Computed values

Formula; Space group; Case; Method; Remark; Result
LaIrAl2; No. 63; Ir-193 Moessbauer spectrometry; r²SCAN; -; "iridium quadrupole splitting Δ 4.23 mm/s; main component V_zz of the EFG tensor at Ir 27.2 ×10²¹ V/m²; Ir quadrupolar asymmetry parameter η_Q 0.22"
Li2IrO3; No. 2; -; r²SCAN; -; energy spacing of the two uppermost valence bands 0.36 eV
ordered Sn0.5Ge0.5Te; No. 62; n-type conduction; r2SCAN+SOC; The undoped crystal's own electrons and holes change the coefficient by 10 μV/K or more up to 10¹⁸ per cm³ at 300 K, up to 10¹⁹ at 600 K and up to 10²⁰ at 900 K, and the second set's often at heavier doping and lower temperature too. Those values hang on the gap, and on giving electrons and holes the same relaxation time. r2SCAN usually makes a gap too narrow. HSE06 gives these bands a gap of 0.47 eV; "thermopower S with 1e+18 carriers/cm³ at 900 K -109 μV/K; thermopower S with 1e+19 carriers/cm³ at 900 K -143 μV/K; thermopower S with 1e+20 carriers/cm³ at 900 K -200 μV/K; thermopower S with 1e+21 carriers/cm³ at 900 K -92 μV/K"
ordered Mg0.5Cd0.5S; No. 8; -; r²SCAN; -; "square root of the a-axis mean-square displacement of Mg at 298 K 0.116 Å; rms vibrational amplitude of Mg in the b direction at 298 K 0.117 Å; r.m.s. amplitude of thermal vibration of Mg along the c-axis at T = 298 K 0.120 Å; square root of the a-axis mean-square displacement of Cd at 298 K 0.129 Å; rms vibrational amplitude of Cd in the b direction at 298 K 0.127 Å; r.m.s. amplitude of thermal vibration of Cd along the c-axis at T = 298 K 0.129 Å"
Zr3NiPtAuZn3; No. 174; -; r²SCAN; -; "magnitude of the Au quadrupole coupling constant 232 MHz; maximum gold nuclear quadrupole resonance (NQR) frequency 116 MHz"
SrPtSnSi2; I4mm; -; r²SCAN; -; Si quadrupolar asymmetry parameter η_Q 0.08
Hf3Co/amorphous SiO2 stack; -; -; r²SCAN; a learned potential made the glass; unrelaxed work of separation 2.768 J/m²
MgInVS4; No. 74; -; r2SCAN shifted to the HSE06 gap; -; "α_dir(589 nm) 6.7 per μm; ideal solar cell efficiency for a 0.5 μm thick absorber with direct absorption only 21.5 %"
TlRaIO6; No. 149; -; r²SCAN; -; "r.m.s. amplitude of thermal vibration of Tl along the c-axis at T = 298 K 0.126 Å; Tl RMS displacement ⊥ c at 298 K 0.085 Å; r.m.s. amplitude of thermal vibration of Ra along the c-axis at T = 298 K 0.086 Å; Ra RMS displacement ⊥ c at 298 K 0.111 Å; r.m.s. amplitude of thermal vibration of I along the c-axis at T = 298 K 0.102 Å; I RMS displacement ⊥ c at 298 K 0.079 Å"
KCr4VSe8; No. 2; -; HSE; -; calculated bandgap 1.03 eV
rhombohedral perovskite LaAlO3; -; silicon dopant on an aluminum site adjacent to a fluorine dopant on an oxygen site (SiAl–FO); HSE; shallow levels aren't counted; most favorable charge state for all E_F from VBM to CBM 2 e
β-VO(SO4); Pnma; at 300 K; r2SCAN+U; -; "κ_lat (a axis) 4.5 W/m·K; κ_L,b 5.7 W/m·K; lattice thermal conductivity along the c axis 2.8 W/m·K"